Computed values

With SG4, we obtain for Y5Si3 (space group P6_3/mcm, no. 193) a density of states N(E) averaged over approximately EF ± 0.4 eV of 0.670 states/eV per atom.
Calculations on a (11-20)-oriented surface of ordered Mg0.5Cd0.5Se (space group R-3m, no. 166) (7.9 Å film) with PBEsol yield a specific surface energy of 0.61 J/m².
Calculations on a thin (001)-oriented layer of Au4Cu2Zn3 (about 12 Å thick (on the ordered crystal's own axes), with Cd for the outermost Au) with PBEsol yield a density of states N(E) averaged over approximately EF ± 0.2 eV of 0.315 states/eV per atom.
With optB88-vdW, we obtain for an In substitutional on Se (In(Se)) in plumboselite (Pb3SeO5) (space group Cmc2_1, no. 36) (1 in 4) (remark: doubtful: it includes the strain energy of another functional's geometry) a ΔE_sub of 0.59 eV.
With vdW-DF, we obtain for a (100)-oriented surface of SrCa2Ga2 (space group I4/mmm, no. 139) (7.3 Å film) an electron work function of 1.82 eV.
Calculations on Ba substituting for La in MgLaRhGe2 (space group I-4m2) (1 in 5) with r²SCAN+SOC yield a ΔE_sub of 1.59 eV.
With HSE06, we obtain for a W substitutional on Pt (W(Pt)) in orthorhombic PtSi (1 in 16) a density of states N(E) averaged over approximately EF ± 0.4 eV of 0.188 states/eV per atom.
Calculations on a (11-20) film of TiV2C2 (about 7 Å thick (on the ordered crystal's own axes), with Cr for the outermost Ti) with PBEsol yield a calculated electronic band gap of 0.00 eV.
With HSE06, we obtain for a (110)-oriented surface of LiScAuAl (space group F-43m, no. 216) (4.5 Å film) an electron affinity χ of 3.01 eV.
Calculations on Ba3SnO (space group Imma) with r²SCAN yield an enthalpy of formation of -1.62 eV atom⁻¹.
Calculations on neutral interstitial Sn (Sn(i)) in Sn4Bi2P (space group R-3m, no. 166) (28-atom cell, from the pure elements) with PET-MAD-S 1.6 (machine-learned potential) yield a formation enthalpy of 1.16 eV.
With HSE06, we obtain for RhPt2Cu8 (space group C2/m, no. 12) a density of states N(E) averaged over approximately EF ± 0.4 eV of 0.260 states/eV per atom.
Calculations on ReCoSi (space group P-62m, no. 189) with LDA yield a density of states N(E) averaged over approximately EF ± 0.4 eV of 0.855 states/eV per atom.
Calculations on a (10-10)-oriented surface of IrGa2 (space group P-62m, no. 189) (18.4 Å film) with HSE06 yield an electron work function of 4.80 eV.
With SevenNet-l3i5 (machine-learned potential), we obtain for WMoCrC3 (space group Amm2, no. 38) a volume of 9.9 Å³ per atom.
Calculations on a (010)-oriented surface of Sr3Mg2Au3Sn (space group Amm2, no. 38) (20.2 Å film) with r²SCAN yield a specific surface energy of 0.83 J/m².